DFT results

- TlSe-type InGaSe2, (100) facet, 4.1 Å film: PET-MAD-S 1.6 (machine-learned potential) γ_surf 0.30 J m-2
- RbSnCl2I (P21/m), (001) surface, 8.2 Å film: DFT-r2SCAN γ_surf 0.07 J m-2
- LaOsGe3 (No. 107), (100) facet, 13.2 Å film: r2SCAN+D3(BJ) γ_surf 1.47 J m-2
- TiNi2Al5 (No. 139), (100) facet, 9.8 Å film: SG4 (remark: doubtful: it includes the strain energy of another functional's geometry) γ_surf 2.02 J m-2
- AgCu (No. 129), (100) facet, 4.3 Å film: r2SCAN+SOC (remark: doubtful: it includes the strain energy of another functional's geometry) γ_surf 1.35 J m-2
- HfPdSi (No. 62), (001) facet, 7.5 Å film: PET-OMAD-S (machine-learned potential) γ_surf 2.36 J m-2
- MgSc4Ag5 (No. 123), (101) facet, 9.8 Å film: vdW-DF3-opt2 (remark: doubtful: it includes the strain energy of another functional's geometry) γ_surf 1.51 J m-2
- Mg2In7 (No. 162), (0001) facet, 7.3 Å film: WC (remark: doubtful: it includes the strain energy of another functional's geometry) γ_surf 0.61 J m-2